DFT results

Cu₂HgSnSeS₂Te (Cm, No. 8); PET-MAD-S 1.6 (machine-learned potential); E_form: -0.31 eV per atom